A native oxygen interstitial in beta-TaLi3O4 [C2/c] was studied in HSE06, where its charge-state transition level (+2/+1) referenced to the VBM equals 0.57 eV, its charge-state transition level (+2/+1) under the CBM equals 5.64 eV, its charge-state transition level (+1/0) referenced to the VBM equals 1.18 eV, its charge-state transition level (+1/0) under the CBM equals 5.03 eV, its charge-state transition level (0/-2) referenced to the VBM equals 3.88 eV and its charge-state transition level (0/-2) under the CBM equals 2.33 eV.

Within r²SCAN, the (1 0 1) face of tetragonal ZnPrSbO [P4/nmm] (top layer Pr, then ZnO, from the bulk band edges) (remark: 4f levels left out) is found to have an ionization potential of 2.88 eV.